Calculated properties

We ran rev-vdW-DF2//r²SCAN+rVV10 on the reaction Cl* + H* → HCl(g) (recombinative desorption) at two bonded surface atoms (In-Cl and N-H) on otherwise unpassivated InN(10-10) surface (slab model with a 1.61 nm² lateral cell) (remark: not checked against measurements) and found that its energy of reaction to the separated products is 2.96 eV, its reaction energy ΔE before by-product desorption, products adsorbed is 2.57 eV and its E_des (product) is 0.39 eV.